crystal  symmetry  method  remark  energy of mixing from TiO and TiSe in the P-6m2 structure [meV/atom]
Ti6Se5O  P-62m  HSE  doubtful: the cell and its end members may not have kept one structure  180.3